## Hf2ZrNbO8 (P-4m2), (001) biaxial strain, ε_∥ = +2.4%, ε_⊥ = 0
LDA results
remark: doubtful: the average over energy may be far from the value at the Fermi level itself, and can even change the other way
DOS near E_F (about ±0.4 eV): 0.252 states/eV per atom